Computed values

| compound | symmetry | theory | result |
|---|---|---|---|
| Y2PdAl6 | No. 164 | DFT-r2SCAN | mean Bader basin volume (Y) 16.4 Å³; mean Bader basin volume (Pd) 28.6 Å³; mean Bader basin volume (Al) 18.2 Å³ |
| Fe4Ni15Ge | P4/mmm | DFT-r2SCAN | mean Bader basin volume (Fe) 10.1 Å³; mean Bader basin volume (Ni) 11.0 Å³; mean Bader basin volume (Ge) 12.5 Å³ |
| TaMo3 | No. 129 | DFT-r2SCAN | mean Bader basin volume (Ta) 15.3 Å³; mean Bader basin volume (Mo) 16.4 Å³ |
| Ti4SiB | P4/mcc | DFT-r2SCAN | mean Bader basin volume (Ti) 12.6 Å³; mean Bader basin volume (Si) 19.4 Å³; mean Bader basin volume (B) 14.7 Å³ |
| Fe2Rh3Ir3 | No. 47 | DFT-r2SCAN | mean Bader basin volume (Fe) 9.4 Å³; mean Bader basin volume (Rh) 14.0 Å³; mean Bader basin volume (Ir) 16.0 Å³ |
| Cs3Y2NpTe6 | C2/m | r2SCAN+rVV10 | mean Bader basin volume (Cs) 40.1 Å³; mean Bader basin volume (Y) 16.8 Å³; mean Bader basin volume (Np) 24.1 Å³; mean Bader basin volume (Te) 49.6 Å³ |
| C10H8Br4Cu2S8 | No. 14 | r2SCAN+rVV10 | mean Bader basin volume (Cu) 13.8 Å³; mean Bader basin volume (C) 9.6 Å³; mean Bader basin volume (H) 6.0 Å³; mean Bader basin volume (S) 21.9 Å³; mean Bader basin volume (Br) 38.2 Å³ |
| Sr(BrO3)2·H2O | C2/c | DFT-r2SCAN | mean Bader basin volume (Sr) 16.9 Å³; mean Bader basin volume (H) 1.8 Å³; mean Bader basin volume (Br) 14.4 Å³; mean Bader basin volume (O) 15.4 Å³ |
| La2CuAu4Al3 | No. 115 | DFT-r2SCAN | mean Bader basin volume (La) 22.3 Å³; mean Bader basin volume (Cu) 14.6 Å³; mean Bader basin volume (Au) 29.9 Å³; mean Bader basin volume (Al) 9.0 Å³ |
| Pd8Sb | No. 139 | DFT-r2SCAN | mean Bader basin volume (Pd) 15.3 Å³; mean Bader basin volume (Sb) 16.3 Å³ |
| Mg5Ga3 | No. 140 | DFT-r2SCAN | mean Bader basin volume (Mg) 8.2 Å³; mean Bader basin volume (Ga) 39.8 Å³ |
| Li4BiNiO6 | No. 5 | r2SCAN+U | mean Bader basin volume (Li) 3.0 Å³; mean Bader basin volume (Bi) 12.1 Å³; mean Bader basin volume (Ni) 7.5 Å³; mean Bader basin volume (O) 13.7 Å³ |
| Ba2Pd6Bi | No. 12 | DFT-r2SCAN | mean Bader basin volume (Ba) 24.3 Å³; mean Bader basin volume (Pd) 20.8 Å³; mean Bader basin volume (Bi) 24.8 Å³ |
| platinum ditelluride | No. 186 | r2SCAN+rVV10 | mean Bader basin volume (Pt) 20.7 Å³; mean Bader basin volume (Te) 29.3 Å³ |
| ScPtAg2 | No. 139 | DFT-r2SCAN | mean Bader basin volume (Sc) 10.3 Å³; mean Bader basin volume (Pt) 22.8 Å³; mean Bader basin volume (Ag) 17.6 Å³ |
| Ba5PdAu2N | No. 36 | DFT-r2SCAN | mean Bader basin volume (Ba) 30.8 Å³; mean Bader basin volume (Pd) 39.9 Å³; mean Bader basin volume (Au) 44.4 Å³; mean Bader basin volume (N) 22.2 Å³ |